Calculated properties

reaction Ru(CH3CH)Cp(CO)2* → RuCp(CO)2* + CH3CH* on Ru(10-15) | optB88-vdW//rev-vdW-DF2 (remark: this method puts whole depositions too far uphill) | ΔEr (each adsorbed species calculated separately) -1.46 eV
amorphous InGaZnO4 of low density (4.75 g/cm³), Zn atom (bonded to 4 O; 3.17 Å from the defect) at an O vacancy holding one H (charge +1; as H on metal; the missing O was bonded to 3 In; nearest metals In at 1.9 Å, In at 2.1 Å, In at 2.1 Å, Zn at 3.2 Å and Zn at 3.4 Å) | LAK on r²SCAN geometries (remark: such values missed their lab check; a learned potential made the glass) | ⁶⁷Zn quadrupolar coupling constant C_Q 28.2 MHz
gaseous Zr(vinyl)Cl3, name: trichloro(vinyl)zirconium | ωB97X-D3(BJ) | distance from central Zr to ligand C 2.142 Å | smallest zirconium–chlorine internuclear separation (central atom to ligand) 2.323 Å | max. central atom-ligand distance d(Zr-Cl) 2.340 Å | minimum bond angle θ(C–Zr–Cl) 107 ° | maximum C-Zr-Cl angle 110 ° | smallest ∠(Cl–Zr–Cl) 108 °
WCl3 + F⁻ channel of DEA to gaseous WFCl3 | B2GP-PLYP-D3(BJ)//ωB97X-D3(BJ) (remark: not checked against measurements) | minimum energy thermochemically required for the reaction at 0 K 1.75 eV
O-segregated Rh(111)/Ti(0001) coincidence interface, 1 solute per 1.00 nm², 16:13 surface unit cell match, twist angle 13.9°, Ti strain 1.6% and 1.6% | RPBE (remark: the same calculation in r2SCAN missed its lab check; an idealized interface, with no sites tried inside the Ti; a lower structure may exist; the conductor would break within itself first) | free-surface minus interface segregation energy per solute atom (Rice-Wang, negative = embrittling), with the solute on the Ti fracture surface -1.58 eV
wurtzite Al0.75Sc0.25N with Ga on 16.7% of the cation sites, (0001) film at -1% biaxial strain, one quasi-random Al28Sc12Ga8N48 cell, uniform polarization reversal through the layered hexagonal structure | r²SCAN+rVV10 | Psp (half the switching charge along c) 124.7 μC cm⁻² | mean anion displacement between the two polarization states, relative to the cations 1.185 Å | path-averaged Z* per anion -2.96 e
gas-phase dissociation Zr(OMe)3(SMe)⁺ → Zr(OMe)3 + SMe⁺ | ωB97M-V//ωB97X-D3(BJ) (remark: not checked against measurements) | ΔE_diss(0 K) 4.92 eV
Zn(C2H5)2 on F/Mo(110) at an F precoverage of 10.7 atoms/nm², supercell area of 1.12 nm² | r²SCAN+rVV10//rev-vdW-DF2 (remark: the same calculation in rev-vdW-DF2 missed its lab check on clean surfaces; the layer rearranges into a higher form than its reference, and a lower one may exist; an adsorbed state may be short-lived; it may split as it lands; the layer has a lower arrangement that the search missed) | adsorption energy relative to that on the clean surface (positive = destabilized) 0.26 eV
amorphous phase of In-Ga-Zn-O with 4:2:3 cation stoichiometry, Zn atom (bonded to 4 O; to 5 O without the defect; 2.72 Å from the defect) at an O vacancy (charge +2; the missing O was bonded to 1 In, 1 Ga and 2 Zn; nearest metals Zn at 2.1 Å, In at 2.5 Å, Ga at 2.6 Å, Zn at 2.7 Å and Zn at 3.5 Å) | r2SCAN (remark: such values missed their lab check; a learned potential made the glass; includes a lasting rearrangement of the glass) | ⁶⁷Zn quadrupolar coupling constant C_Q 31.6 MHz | η (EFG) 0.25
α-Ti (P63/mmc), Ru on Ti's site next to a vacancy of Ti, in the lowest form on its migration path | RPBE (remark: a rival form or path lies close; the same calculation in PBEsol missed its lab check) | defect relaxation volume -12.8 Å3
the gas-phase dissociative ionization e⁻ + SnMe(OMe)3 → Sn(OMe)3⁺ + CH3 + 2 e⁻ | B2GP-PLYP-D3(BJ)//ωB97X-D3(BJ) (remark: not checked against measurements) | minimum energy thermochemically required for the reaction at 0 K 10.34 eV
Ru atom occupying an Zr site in amorphous Ru50Zr50, avg. over sites | RPBE on r²SCAN geometries (remark: the same calculation in r2SCAN missed its lab check; a learned potential made the glass; only 1 site gave a value; sites were chosen for an easy hop of the host's atom) | ΔEa vs Zr self-diffusion, vacancy hop (barrier difference − binding) 0.40 eV
the reaction CH2CCH* → CHCCH* + H* on Ni/Si-terminated NiSi(111) | rev-vdW-DF2 (remark: not checked against measurements) | ΔEr (each adsorbed species calculated separately) -0.11 eV
methylated a-SiO2 slab modeling SiOCH, bearing 2.8 Si-CH3 groups and 1.4 OH groups per nm², reaction [C4H11O3Si]* + Ru(tmm)(CO)3 → [C4H11O3Si]Ru(tmm)(CO)2* + CO (Ru(tmm)(CO)3 = tricarbonyl(trimethylenemethane)ruthenium) at a full inhibitor layer of butyltrihydroxysilane (bound by Si(nBu)(OH)3 → SiC4H11O3* + H*; 2.8 per nm²), less one molecule per cell,, surface cell area 1.45 nm² | rev-vdW-DF2//r²SCAN+rVV10 (remark: not checked against measurements; one patch of a glass that a learned potential made; the slab may have a lower form) | reaction energy to the adsorbed products, relative to the separated reactants 0.81 eV | energy of the separated products relative to the separated reactants 0.93 eV
aqueous reaction H2O2 + H14OSi9 (SMILES O[Si]12[SiH2][SiH]3[SiH2][SiH]([SiH2][SiH]1[SiH2]3)[SiH2]2) → H2O + H14O2Si9 (SMILES O[Si]12O[SiH]3[SiH2][SiH]([SiH2][SiH]([SiH2]3)[SiH2]1)[SiH2]2), solutes in molecular (undissociated) form, 1 M in pure water, implicit solvation only | ωB97M-V/C-PCM//B3LYP-D4 (remark: checked against only a few measurements) | reaction Gibbs energy ΔrG at 25 °C -508.4 kJ mol⁻¹
tungsten (W) (Im-3m, cubic), boron atoms inserted at random interstitial positions, defect-to-lattice-site ratio 3.0:100 | PBEsol | shortest B–B distance 2.84 Å | d_min(B–W) 1.97 Å | shortest W–W distance 2.49 Å